Computed values

r²SCAN+rVV10 gives β-Mg$_2$Si (111)/rhombohedral LaAlO$_3$ (01$\bar{1}$2), fit 3 a shortest interatomic distance across the interface of 1.89 Å. r²SCAN+rVV10 predicts that rhombohedral Sb$_2$Te$_3$ (0001)/hexagonal WSe$_2$ (0001) has an interfacial work of separation of 0.270 J m⁻², a shortest interatomic distance across the interface of 3.60 Å and a dipole-induced potential shift at the interface of 0.0104 eV. r²SCAN+rVV10 gives NaCl-type NdS (100)/cubic IrP$_3$ (100) (remark: this method failed a lab check: work of separation) an interfacial work of separation of 2.07 J m⁻². r²SCAN+rVV10 predicts that cubic TiN (100)/hexagonal YCuO$_2$ (11$\bar{2}$2) has a shortest interatomic distance across the interface of 2.01 Å and a dipole-induced potential shift at the interface of 0.842 eV. r²SCAN+rVV10 gives fcc Ni (110)/cubic CsCl (110), fit 2 (remark: this method failed a lab check: work of separation) an interfacial work of separation of 0.621 J m⁻². r²SCAN+rVV10 gives fcc Pt (110)/cubic Ba$_3$SnO (110) an interfacial work of separation of 2.40 J m⁻², a shortest interatomic distance across the interface of 2.65 Å and a work function of Pt minus that of Ba$_3$SnO of 3.74 eV. r²SCAN+rVV10 with HSE06 band edges gives the fcc Rh (100)/tetragonal AgTcO$_4$ (001) interface (remark: this method failed a lab check: a barrier's change between two metals on one substrate) a Φ$_{Bn}$ of 0.222 eV and a Φ$_{Bp}$ of 2.29 eV. r²SCAN+rVV10 gives Pm-3m TbZn(110) on Fm-3m Ac(111) an interfacial work of separation of 1.76 J m⁻², a shortest interatomic distance across the interface of 3.20 Å and a work function of TbZn minus that of Ac of 0.541 eV. r²SCAN+rVV10 with HSE06 band edges predicts that a bilayer with WS$_2$ on top of HfS$_2$ (remark: this method failed a lab check: barrier for holes) has a valence-band offset (HfS$_2$ minus WS$_2$) of -1.02 eV. r²SCAN+rVV10 with HSE06 band edges gives HfSe2 on HfS3 a conduction-band offset (HfSe$_2$ minus HfS$_3$) of -0.121 eV. a dielectric-dependent hybrid+SOC gives the β-Ga$_2$O$_3$/β-AlGaO$_3$ interface on β-Al$_{0.5}$Ga$_{1.5}$O$_3$($\bar{2}$01) (remark: this method failed a lab check: barrier for holes) a valence-band offset (β-Ga$_2$O$_3$ minus β-AlGaO$_3$) of 0.196 eV. r²SCAN+rVV10 predicts that cubic NiAl (110)/cubic CaO (100) (remark: this method failed a lab check: work of separation) has an interfacial work of separation of 0.848 J m⁻². r²SCAN+rVV10 with HSE06 band edges gives the cubic NiMnSb (111)/hexagonal BN (0001) interface (remark: this method failed a lab check: a barrier's change between two metals on one substrate) a Φ$_{Bn}$ of 1.42 eV and a Φ$_{Bp}$ of 4.09 eV. r²SCAN+rVV10 with HSE06 band edges predicts that a bilayer with YOI on top of ZrSeS (remark: this method failed a lab check: barrier for holes) has a valence-band offset (ZrSeS minus YOI) of 0.592 eV. r²SCAN+rVV10 predicts that orthorhombic LaYO$_3$ (100)/C-type Lu$_2$O$_3$ (110) has an interfacial work of separation of 1.58 J m⁻², a shortest interatomic distance across the interface of 2.05 Å and a dipole-induced potential shift at the interface of 0.636 eV. r²SCAN+rVV10 predicts that cubic GeTe (111)/zircon-type CaCrO$_4$ (100) has an interfacial work of separation of 0.331 J m⁻², a shortest interatomic distance across the interface of 1.95 Å and a dipole-induced potential shift at the interface of -0.480 eV. r²SCAN+rVV10 predicts that cubic Rb$_3$AuO (110)/cubic CaF$_2$ (110) has an interfacial work of separation of 0.629 J m⁻², a shortest interatomic distance across the interface of 2.23 Å and a dipole-induced potential shift at the interface of -1.94 eV. r²SCAN+rVV10 with HSE06 band edges gives P4/nmm PrSF(001) on P63/mmc MoSe2(0001) (remark: 4f levels left out) a valence-band offset (PrSF minus MoSe$_2$) of -1.48 eV and a conduction-band offset (PrSF minus MoSe$_2$) of -0.808 eV. r²SCAN+rVV10 gives Fm-3m MgSe(100) on F-43m SiGe(110), fit 2 an interfacial work of separation of 0.475 J m⁻², a shortest interatomic distance across the interface of 2.43 Å and a dipole-induced potential shift at the interface of -1.26 eV. r²SCAN+rVV10 with HSE06 band edges gives a bilayer with WSeTe on top of ZrSe$_2$ (remark: unreliable, as it has next to no gap; this method failed a lab check: barrier for holes) a valence-band offset (ZrSe$_2$ minus WSeTe) of -0.961 eV. r²SCAN predicts that Rh$_2$Si deposited on InAlAs$_2$ (110) has an interfacial energy per unit area (γ$_{int}$) of 1.05 J m⁻². r²SCAN+rVV10 predicts that tetragonal Zr$_5$Te$_4$ (100)/cubic MgPd (110) has an interfacial work of separation of 0.880 J m⁻², a shortest interatomic distance across the interface of 2.58 Å and a work function of Zr$_5$Te$_4$ minus that of MgPd of -0.684 eV. r²SCAN gives C$_2$GaHf$_4$ [No. 194] an atomic volume of 16 Å³/atom. r²SCAN+rVV10 with HSE06 band edges predicts that the B2 HoMg (100)/rhombohedral ZnSnO$_3$ (11$\bar{2}$0) interface (remark: this method failed a lab check: a barrier's change between two metals on one substrate; 4f levels left out) has a Φ$_{Bn}$ of -0.416 eV and a Φ$_{Bp}$ of 3.56 eV. r²SCAN gives eta2-AlCu [No. 12] a net magnetic moment μ of 0.0 μB per atom. r²SCAN+rVV10 with HSE06 band edges predicts that the monoclinic SrBi$_2$O$_4$ (100)/cubic InAs (110) heterojunction has a valence-band offset (SrBi$_2$O$_4$ minus InAs) of -2.14 eV and a conduction-band offset (SrBi$_2$O$_4$ minus InAs) of 1.10 eV. r²SCAN+rVV10 predicts that F-43m AlAs(110) on I-42d CuGaSe2(110) has an interfacial work of separation of 1.52 J m⁻², a shortest interatomic distance across the interface of 2.34 Å and a dipole-induced potential shift at the interface of -0.0445 eV. r²SCAN+rVV10 gives hexagonal C (0001)/orthorhombic In$_4$Se$_3$ (010) (remark: this method failed a lab check: work of separation) an interfacial work of separation of 0.173 J m⁻². r²SCAN+rVV10 predicts that bcc Nb (100)/tetragonal Hf$_5$Te$_4$ (110) has an interfacial work of separation of 2.12 J m⁻², a shortest interatomic distance across the interface of 2.72 Å and a work function of Nb minus that of Hf$_5$Te$_4$ of 0.107 eV. r²SCAN predicts that Bi$_3$In$_3$Tm$_{10}$ [No. 189] (remark: 4f levels left out) has a calculated electronic band gap of 0.0 eV. r²SCAN+rVV10 predicts that Pm-3m MgAu(110) on P4mm PbTiO3(100) has a shortest interatomic distance across the interface of 2.01 Å and a dipole-induced potential shift at the interface of 0.464 eV. r²SCAN+rVV10 predicts that fcc Pt (111)/tetragonal Ba$_2$OTe (001), fit 2 has a shortest interatomic distance across the interface of 2.72 Å and a dipole-induced potential shift at the interface of 3.20 eV.